First-principles data

| crystal | symmetry | case | theory | remark | result |
|---|---|---|---|---|---|
| Cu2 La1 Si2 | I4/mmm | - | PBEsol | - | density of states within about 0.2 eV of the Fermi energy 0.283 states/eV per atom |
| In (0001) surface | P6$_{3}$/mmc | 8.1 Å thick film | LDA | - | density of states within about 0.2 eV of the Fermi energy 0.491 states/eV per atom |
| ordered Zr$_{0.5}$Ti$_{0.5}$Si$_{2}$ (010) surface | Amm2 | 5.4 Å thick film | PBEsol | - | density of states within about 0.2 eV of the Fermi energy 0.811 states/eV per atom |
| rock-salt YBi (001) surface | Fm-3m | 18.7 Å thick film | PBE | - | density of states within about 0.2 eV of the Fermi energy 0.130 states/eV per atom |
| Ge1 Si1 Ti1 | - | (010) thin film, ≈9-Å-thick layer with the outermost Ge substituted by C, indices in the ordered crystal's lattice basis | r2SCAN | - | density of states within about 0.2 eV of the Fermi energy 0.493 states/eV per atom |
| Ca2 N1 (11-20) surface | R-3m | 3.6 Å thick film | PBE+D3(BJ) | doubtful | density of states within about 0.2 eV of the Fermi energy 0.356 states/eV per atom |
| 1T-TaS$_{2}$ | P-3m1 | nanosheet, 1 monolayer | PBE | - | density of states within about 0.2 eV of the Fermi energy 0.475 states/eV per atom |
| α-Sr$_{2}$VO$_{4}$ (001) surface | I4/mmm | 18.9 Å thick film | PBEsol | - | density of states within about 0.2 eV of the Fermi energy 0.356 states/eV per atom; degree of spin polarisation around E$_{F}$ 83.64 %; largest atomic spin magnetic moment 0.678 Bohr magnetons |
| alpha-Fe (111) surface | - | 8.1 Å thick film | revPBE | - | density of states within about 0.2 eV of the Fermi energy 1.191 states/eV per atom; degree of spin polarisation around E$_{F}$ 14.14 %; largest atomic spin magnetic moment 2.745 Bohr magnetons |
| Al3 Co1 | Pm-3m | - | PBEsol | - | density of states within about 0.2 eV of the Fermi energy 0.374 states/eV per atom |
| Hf1 O4 W1 (010) surface | Cmmm | 3.5 Å thick film | PBEsol | - | density of states within about 0.2 eV of the Fermi energy 0.464 states/eV per atom |
| ThCr2Si2-type BaPd$_{2}$As$_{2}$ (100) surface | I4/mmm | 8.9 Å thick film | PBE | - | density of states within about 0.2 eV of the Fermi energy 0.413 states/eV per atom |
| Ti2Mo2CN | I-4m2 | (100) surface, 6.3 Å film | vdW-DF-C09 | - | density of states within about 0.2 eV of the Fermi energy 0.803 states/eV per atom |
| Fe5Co | Cmmm | (010) surface, 6.0 Å film | PBE | - | density of states within about 0.2 eV of the Fermi energy 0.987 states/eV per atom; degree of spin polarisation around E$_{F}$ -50.60 %; largest atomic spin magnetic moment 2.724 Bohr magnetons |
| Cr1 O2 | - | (001) thin film, roughly 7 Å in thickness, outermost O sites occupied by S | WC | - | density of states within about 0.2 eV of the Fermi energy 0.326 states/eV per atom; degree of spin polarisation around E$_{F}$ 98.09 %; largest atomic spin magnetic moment 2.017 Bohr magnetons |
| Ag1 As2 Co1 Sr1 (100) surface | P4/nmm | 4.4 Å thick film | vdW-DF-C09 | - | density of states within about 0.2 eV of the Fermi energy 0.709 states/eV per atom |
| TaVC | P3m1 | (11-20) surface, 6.0 Å film | PBEsol | - | density of states within about 0.2 eV of the Fermi energy 1.003 states/eV per atom |
| MoAlB MAB phase (001) surface | - | 6.2 Å thick film | PBEsol | - | density of states within about 0.2 eV of the Fermi energy 0.695 states/eV per atom |
| Co1 In2 Ni1 (110) surface | P4/mmm | 6.6 Å thick film | PBEsol | - | density of states within about 0.2 eV of the Fermi energy 0.779 states/eV per atom; degree of spin polarisation around E$_{F}$ -19.43 %; largest atomic spin magnetic moment 0.625 Bohr magnetons |
| CrSi | P213 | - | PBEsol | - | density of states within about 0.2 eV of the Fermi energy 1.061 states/eV per atom |
| Mo1 Ni1 Si1 | F-43m | - | AM05 | - | density of states within about 0.2 eV of the Fermi energy 1.238 states/eV per atom; avg. Fermi velocity v$_{F}$ 1.957 10⁵ m/s; degree of spin polarisation around E$_{F}$ 16.16 %; largest atomic spin magnetic moment 0.820 Bohr magnetons |
| ordered Zr$_{0.5}$Ti$_{0.5}$C (010) surface | Pmmn | 6.8 Å thick film | r2SCAN | - | density of states within about 0.2 eV of the Fermi energy 0.158 states/eV per atom |
| CoNiSi2 | Pmm2 | (110) surface, 6.5 Å film | LDA | - | density of states within about 0.2 eV of the Fermi energy 0.610 states/eV per atom; largest atomic spin magnetic moment 0.000 Bohr magnetons |
| Pb1 Sn1 (100) surface | Pmma | 11.9 Å thick film | WC | - | density of states within about 0.2 eV of the Fermi energy 0.407 states/eV per atom |